| Compound | Symmetry | System | Functional | Remark | Surface energy γ [J/m²] |
|---|---|---|---|---|---|
| Cu2HgSnTe2S2 | C2 | (001) surface | r²SCAN+rVV10 | - | 0.5 |
| Ba2C3(001) slab | #12 | - | r²SCAN+rVV10 | - | 0.6 |
| AlRh2Zn(110) slab | #225 | - | r2SCAN meta-GGA | - | 2.1 |
| Ga3KO5(111) slab | #33 | - | r2SCAN meta-GGA | may be polar | 1.0 |
| As2OSr4(103) slab | #139 | - | r2SCAN meta-GGA | - | 0.7 |
| SrCa2N2 | C2/m | (201) surface | r2SCAN meta-GGA | may be polar | 0.8 |
| HfZr3N2 | P-3m1 | (10-11) surface | r2SCAN meta-GGA | - | 1.9 |
| Hg2SiTe4 | I-4 | (001) surface | r²SCAN+rVV10 | - | 0.3 |
| Os2Re3Sc2Zr(01-12) slab | #166 | - | r2SCAN meta-GGA | - | 2.6 |
| AgAlCu(101) slab | #10 | - | r2SCAN meta-GGA | - | 1.0 |
| CdO6Sb2(0001) slab | #149 | - | r2SCAN meta-GGA | - | 1.1 |
| Cu4LiTh(311) slab | #216 | - | r2SCAN meta-GGA | - | 1.4 |
| Cs8FH7S4Se3(001) slab | #6 | - | r²SCAN+rVV10 | perhaps lowered by a distortion | 0.3 |
| IrO6Sr2Ta(10-1) slab | #14 | - | r2SCAN meta-GGA | - | 1.6 |
| NaNbO2(0001) slab | #194 | - | r2SCAN meta-GGA | may be polar | 1.9 |
| Mo5W3Zr4(0001) slab | #187 | - | r2SCAN meta-GGA | - | 2.8 |
| chalcopyrite AlGaN2(110) slab | - | - | r2SCAN meta-GGA | - | 2.3 |
| NiPtSi(112) slab | #62 | no spin | r2SCAN meta-GGA | - | 1.7 |
| Bi2Cs4O5(110) slab | #11 | - | r²SCAN+rVV10 | - | 0.3 |
| CaO4Re(111) slab | #14 | - | r2SCAN meta-GGA | - | 0.7 |
| Cu4PtYb(110) slab | #216 | - | r2SCAN meta-GGA | - | 1.6 |
| CdH2O4Pt(001) slab | #14 | - | r²SCAN+rVV10 | - | 1.3 |
| SrSc2O4 | Fd-3m | (311) surface | DFT (PBEsol) | - | 1.0 |
| BBiO3(3-1-21) slab | #148 | - | r2SCAN meta-GGA | perhaps lowered by a distortion | 0.2 |